Computed values

compound; symmetry; theory; VLT (10 nm film) [%]; hyperbolic bandwidth [eV]; average interband ε₂ between 800 and 2500 nm
YPtSi; P6̄m2; DFT (r2SCAN); 48; 0.00; 21
LaMg₅Sb₄; P3̄m1; r2SCAN+rVV10; 42; 0.27; 3.7
ScCu4P2; R-3m; DFT (r2SCAN); 27; 0.14; 14
BaCa₂LaAu; P4/mmm; DFT (r2SCAN); 41; 0.00; 28
PbAlTeO6; P-31c; DFT (r2SCAN); 81; 0.20; 0.00
MgAlB₄; Pbam; DFT (r2SCAN); 44; 0.16; 11
Pd₅Al₆; Immm; DFT (r2SCAN); 58; 0.00; 39
CaCu₂Ga; P6₃/mmc; DFT (r2SCAN); 51; 0.07; 10
CaBi₂TaO₈; Cmmm; DFT (r2SCAN); 81; 0.75; 0.98
MgZr5N6; C2/m; DFT (r2SCAN); 70; 0.00; 24
Ni3Cu; Cmmm; DFT (r2SCAN); 23; 0.00; 34
Hf₂Al₃C₄; P6₃/mmc; DFT (r2SCAN); 45; 1.08; 0.10